Calculated properties

PBEsol+DMFT run on Hf₃Zr₃RuSb₂ (P-62m, #189) finished: highest long-lived on-site d-electron moment in the paramagnetic (PM) phase = 0.055 μ_B, instantaneous d-shell moment (maximum over sites) = 1.500 μ_B, m*/m_band = 1.016
PBEsol+DMFT run on LaNiO₃ (Imma, #74) finished: highest long-lived on-site d-electron moment in the paramagnetic (PM) phase = 0.529 μ_B, instantaneous d-shell moment (maximum over sites) = 1.338 μ_B, m*/m_band = 2.570